First-principles data

Calculations on Y4SbAs2Se (space group P2/m, #10) with r2SCAN+rVV10 yield a density of states at the Fermi level with spin-orbit coupling of 0.22 per eV per atom.
With HSE06, we obtain for CuMg6CoO8 (space group P4/mmm, #123) a magnitude of the largest Co magnetic moment within atomic spheres of 2.60 μ_B and a magnitude of the largest Cu magnetic moment within atomic spheres of 0.75 μ_B.
With r2SCAN, we obtain for Zn4P6N12S (space group I-43m, #217) a B/G of 1.89, a longitudinal sound velocity v_L of 8.46 km s⁻¹, a transverse sound velocity of 4.71 km s⁻¹, a Debye sound velocity v_D of 5.25 km s⁻¹, a Debye temperature (Θ_D) of 685 K and a κ_L,min of 1.9 W m⁻¹ K⁻¹.
Calculations on LaGa6 (space group P4/nbm) with r2SCAN yield a CIE 1976 lightness of 83, a CIE a* of 1, a b* value of 3 and a chroma C* of 3.
With r2SCAN, we obtain for HfCo4B4 (space group P42/n) a Hf 5d projected DOS at the Fermi level (states/eV per Hf atom) of 0.24, a Co 3d projected DOS at the Fermi level (states/eV per Co atom) of 0.29 and a B 2p projected DOS at the Fermi level (states/eV per B atom) of 0.086.
Calculations on Ba2CaSn6 (space group P-3m1, #164) with r2SCAN yield a resistivity × MFP, worst axis of 64.0 ×10⁻¹⁶ Ω m².
With r2SCAN+rVV10, we obtain for Cs2AuPS4 (space group Pbcm, #57) an average Bader charge of Cs of 0.83 e, an average Bader charge of Au of 0.07 e, an average Bader charge of P of 1.59 e and an average Bader charge of S of -0.83 e.
With r2SCAN, we obtain for ordered Hf0.5Ti0.5GeSb (space group P4mm, #99) a resistivity × MFP, worst axis of 49.6 ×10⁻¹⁶ Ω m².
With r2SCAN, we obtain for Sc2ZrAl5 (space group I4/mmm, #139) a bare Drude plasma energy of 3.58 eV, a lowest principal unscreened plasma frequency of 2.69 eV, a lowest bulk plasmon energy of 15.50 eV, a plasmonic FOM (−Re ε/Im ε) at 633 nm of 0.00, a solar absorptivity of the opaque material of 43 % and a luminous transmittance of a 10 nm thick film of 18 %.
With r2SCAN, we obtain for Ba2PrRuO6 (space group C2/m) a number of electrons in occupied 2p states per O atom of 5.0 and a band center ε_2p − E_VBM of occupied O states of -2.39 eV.
With r2SCAN+rVV10, we obtain for ordered BaTe0.5S0.5 (space group Pmmn, #59) an a-axis hole mass m_h,a of 0.46 m_e, a m_h* along b of 0.80 m_e and a hole effective mass along c of 1.1 m_e.
Calculations on C9H7NO (space group P21/c, #14) with r2SCAN+rVV10 yield a formation energy relative to the convex hull of 247 meV per atom, an energy of cohesion of 5.24 eV atom⁻¹ and a calculated density of 1.39 g/cc.
With r2SCAN, we obtain for CaNi5Sn3 (space group Cmcm, #63) a reflectance at 450 nm of 44 %, a reflectance at 550 nm of 49 %, a reflectance at 633 nm of 55 % and a reflectance at 650 nm of 55 %.
With r2SCAN, we obtain for Rb2Y2NpO6 (space group C2/m, #12) a formation energy relative to the convex hull of 29 meV per atom, an energy of cohesion of 5.96 eV atom⁻¹, a calculated density of 5.44 g/cc and a spin-orbit-corrected formation energy per atom of -3.127 eV atom⁻¹.
With r2SCAN, we obtain for Ag7ZnAl4 (space group C2/m, #12) an average QTAIM atomic volume of Ag of 19.1 Å3, an average QTAIM atomic volume of Zn of 13.6 Å3 and an average QTAIM atomic volume of Al of 11.7 Å3.
With r2SCAN+rVV10, we obtain for C10H12Cl4MnN2 (space group P-1, #2) a hole effective mass at 17° from [1−1−1] of 22 m_e.
With r2SCAN, we obtain for MnIr4 (space group I4/m) a size of the spin moment per manganese atom with spin-orbit interaction included of 3.51 μ_B.
With r2SCAN+rVV10 shifted to the HSE06 gap, we obtain for C13H7Cl2N2O2 (space group P-1, #2) a long-wavelength refractive index of 1.90, an optical permittivity ε_opt of 3.63, a 589 nm refractive index of 2.18, a birefringence Δn at long wavelengths of 0.355, a birefringence at 589 nm of 0.550 and a photon energy at which the direct absorption coefficient reaches 1 μm⁻¹ of 2.16 eV.
With r2SCAN, we obtain for ScTaNi2Pt4 (space group Pmm2, #25) an electronic DOS at the Fermi energy of 0.54 per eV per atom.
Calculations on CsCl-type potassium iodide with r2SCAN+rVV10 yield a single-crystal elastic constant C11 of 39.7 GPa, a single-crystal elastic constant C12 of 5.0 GPa and a single-crystal elastic constant C44 of 5.3 GPa.
Calculations on Ba4In2O7 (space group Cmcm, #63) with r2SCAN+rVV10 yield a formation energy relative to the convex hull of 89 meV per atom, an energy of cohesion of 5.07 eV atom⁻¹ and a calculated density of 6.10 g/cc.
With r2SCAN, we obtain for Cu2Nb8O21 (space group C2/m, #12) a single-crystal elastic constant C11 of 323 GPa, a single-crystal elastic constant C12 of 158 GPa, a single-crystal elastic constant C13 of 186 GPa, a single-crystal elastic constant C22 of 463 GPa, a single-crystal elastic constant C23 of 100 GPa and a single-crystal elastic constant C33 of 357 GPa.
Calculations on Sr5Zn2Bi (space group I4/mcm, #140) with r2SCAN yield a number of electrons in occupied 3d states per Zn atom of 10, a Zn 3d-band center vs. E_F (occupied states) of -7.15 eV, a number of electrons in occupied 6s states per Bi atom of 1.9, a Bi 6s-band center vs. E_F (occupied states) of -10.77 eV, a number of electrons in occupied 6p states per Bi atom of 4.9 and a Bi 6p-band center vs. E_F (occupied states) of -2.30 eV.
Calculations on V6PdSn (space group Pm-3) with r2SCAN yield an unscreened plasma frequency of 1.79 eV, a √⟨v_F²⟩ of 1.23 ×10⁵ m/s and a figure of merit ρ_0λ of 20.6 ×10⁻¹⁶ Ω m².
With r2SCAN+U, we obtain for MgW4O12 (space group P-42m, #111) an average Bader charge of Mg of 1.80 e, an average Bader charge of W of 3.11 e and an average Bader charge of O of -1.19 e.
Calculations on Ti5Si3B (space group P63/mcm, #193) with r2SCAN yield an unscreened plasma frequency of 2.97 eV, a √⟨v_F²⟩ of 2.53 ×10⁵ m/s, a figure of merit ρ_0λ of 15.7 ×10⁻¹⁶ Ω m², a minimum plasma frequency of 2.39 eV, a maximum plasma frequency of 3.88 eV and a ρ_0λ along the best axis of 10.2 ×10⁻¹⁶ Ω m².
Calculations on LaScCu2Ge2 (space group P-3m1, #164) with r2SCAN yield a spectral position of the reflectivity minimum of 390 nm and a minimum reflectance of the dip of 39 %.
Calculations on PtAuZn6 (space group R-3m, #166) with r2SCAN yield a reflectance at 450 nm of 61 %, a reflectance at 550 nm of 66 %, a reflectance at 633 nm of 66 % and a reflectance at 650 nm of 67 %.
Calculations on the 119Sn Mössbauer parameters of VCuSn2 (space group P4/nmm, #129) with r2SCAN yield an average isomer shift relative to CaSnO3 or SnO2 of 1.98 mm/s.
With r2SCAN, we obtain for La2MgPd3Ga4 (space group P-4m2, #115) a La 5d projected DOS at the Fermi level (states/eV per La atom) of 0.92, a La 4f projected DOS at the Fermi level (states/eV per La atom) of 0.088, a Pd 4d projected DOS at the Fermi level (states/eV per Pd atom) of 0.23, a Ga 4s projected DOS at the Fermi level (states/eV per Ga atom) of 0.033 and a Ga 4p projected DOS at the Fermi level (states/eV per Ga atom) of 0.72.
With r2SCAN, we obtain for Y3Zn3Sn2 (space group Cmcm, #63) an average QTAIM atomic volume of Y of 17.9 Å3, an average QTAIM atomic volume of Zn of 22.3 Å3 and an average QTAIM atomic volume of Sn of 31.1 Å3.
With r2SCAN+U shifted to the HSE06 gap, we obtain for Li4CoPoO6 (space group C2, #5) a long-wavelength refractive index of 2.05, an optical permittivity ε_opt of 4.20, a 589 nm refractive index of 2.20, a birefringence Δn at long wavelengths of 0.095, a birefringence at 589 nm of 0.185 and a photon energy at which the direct absorption coefficient reaches 1 μm⁻¹ of 2.42 eV.